We ran B2GP-PLYP-D3(BJ)//ωB97X-D3(BJ) on Ti(NH2)2⁻ formation through loss of neutral NH2 in DEA to gaseous Ti(NH2)3 (remark: not checked against measurements; spin-contaminated) and found that its thermochemical reaction threshold ΔE(0 K) is 3.79 eV.